{"compound": "gas-phase protolysis Pt(CH3)2CpF + HF → Pt(CH3)CpF2 + CH4", "method": "r2SCAN-D4//ωB97X-D3(BJ)", "remark": "the same calculation in ωB97M-V missed its lab check on transition metals' reaction enthalpies", "reaction enthalpy at 298 K [kJ/mol]": 12.6}
{"compound": "the gas-phase protolysis Ta(CH3O)5 + HCOOH → Ta(CH3O)4(HCOO) + CH3OH", "method": "PW6B95-D3(BJ)//ωB97X-D3(BJ)", "remark": "the same calculation in ωB97M-V missed its lab check on transition metals' reaction enthalpies", "reaction enthalpy at 298 K [kJ/mol]": -48.1}
{"compound": "protolysis reaction MoF6(g) + CH3C(O)OH(g) → Mo(CH3C(O)O)F5(g) + HF(g)", "method": "CCSD(T)//ωB97X-D3(BJ)", "remark": "the same calculation in ωB97M-V missed its lab check on transition metals' reaction enthalpies", "reaction enthalpy at 298 K [kJ/mol]": 16.3}
{"compound": "homogeneous gas-phase silylation step MoBr4 + Si2Cl6 → Mo(SiCl3)Br3 + SiBrCl3", "method": "PW6B95-D3(BJ)//ωB97X-D3(BJ)", "remark": "not checked against measurements", "reaction enthalpy at 298 K [kJ/mol]": -0.5}
{"compound": "bimolecular gas-phase insertion step SiCl2 + VOCl3 → VO(SiCl3)Cl2", "method": "CCSD(T)//ωB97X-D3(BJ)", "remark": "the same calculation in ωB97M-V missed its lab check on transition metals' reaction enthalpies; a species has a lower, rearranged form", "reaction enthalpy at 298 K [kJ/mol]": -130.8}
{"compound": "gas-phase ligand exchange between HfH3(CH3O) and BH3 to form HfH4 and BH2OCH3", "method": "CCSD(T)//ωB97X-D3(BJ)", "remark": "not checked against measurements", "reaction enthalpy at 298 K [kJ/mol]": 78.1}
{"compound": "gas-phase ligand exchange between HfI4 and Ga(CH3)3 to form Hf(CH3)I3 and Ga(CH3)2I", "method": "PW6B95-D3(BJ)//ωB97X-D3(BJ)", "remark": "not checked against measurements", "reaction enthalpy at 298 K [kJ/mol]": 17.8}
{"compound": "gas-phase oxidative addition IrCp(CO) + HBr → IrHCpBr(CO)", "method": "PBE0-D3(BJ)//ωB97X-D3(BJ)", "remark": "the same calculation in ωB97M-V missed its lab check on transition metals' reaction enthalpies; strong spin-orbit coupling is left out", "reaction enthalpy at 298 K [kJ/mol]": -260.2}
{"compound": "gas-phase ligand exchange between MoH3Cl2 and BH3 to form MoH4Cl and BH2Cl", "method": "CCSD(T)//ωB97X-D3(BJ)", "remark": "not checked against measurements", "reaction enthalpy at 298 K [kJ/mol]": 60.5}
{"compound": "gas-phase ligand exchange between RhH2Cl and AlH3 to form RhH3 and AlH2Cl", "method": "PW6B95-D3(BJ)//ωB97X-D3(BJ)", "remark": "not checked against measurements", "reaction enthalpy at 298 K [kJ/mol]": -123.9}
{"compound": "gas-phase reaction of Cp2MoH2 with SiCl4 to give Cp2Mo(H)Cl and SiHCl3", "method": "r2SCAN-D4//ωB97X-D3(BJ)", "remark": "not checked against measurements", "reaction enthalpy at 298 K [kJ/mol]": 25.9}
{"compound": "oxidative addition reaction Rh(CH2CHCH2)(CO) + HBr → RhH(CH2CHCH2)Br(CO) in the gas phase", "method": "PBE0-D3(BJ)//ωB97X-D3(BJ)", "remark": "the same calculation in ωB97M-V missed its lab check on transition metals' reaction enthalpies", "reaction enthalpy at 298 K [kJ/mol]": -127.2}
{"compound": "gas-phase ligand exchange MoO2(acac)2 + SiH(CH3)3 → MoH(O)2(acac) + Si(CH3)3(OC(CH3)(CHC(CH3)(O)))", "system": "acac: acetylacetonate", "method": "ωB97M-V//ωB97X-D3(BJ)", "remark": "not checked against measurements", "reaction enthalpy at 298 K [kJ/mol]": 57.2, "Gibbs energy of reaction at 100 °C and 1 bar [kJ/mol]": 40.9, "Gibbs energy of reaction at 200 °C and 1 bar [kJ/mol]": 37.3, "Gibbs energy of reaction at 300 °C and 1 bar [kJ/mol]": 33.7, "Gibbs energy of reaction at 400 °C and 1 bar [kJ/mol]": 30.3}
{"compound": "the gas-phase protolysis HfH3F + H2 → HfH4 + HF", "method": "r2SCAN-D4//ωB97X-D3(BJ)", "remark": "the same calculation in ωB97M-V missed its lab check on transition metals' reaction enthalpies", "reaction enthalpy at 298 K [kJ/mol]": 254.8}
{"compound": "gas-phase reaction HfCp2Cl2 + Si(NH2)4 → Hf(NH2)CpCl2 + Si(NH2)3(cyclo[CHCHCHCHCH])", "system": "second reactant: a molecular model of an amino group; surface modeled: silicon nitride", "method": "PW6B95-D3(BJ)//ωB97X-D3(BJ)", "remark": "not checked against measurements", "reaction enthalpy at 298 K [kJ/mol]": 130.4}
{"compound": "gas-phase reaction RhF3 + NH3 → RhF2(NH2) + HF", "method": "CCSD(T)//PBE0-D3(BJ)", "remark": "not checked against measurements; a ground state's spin is unsure; the program warned about an electronic state; a large T1 diagnostic", "reaction enthalpy at 298 K [kJ/mol]": -64.5}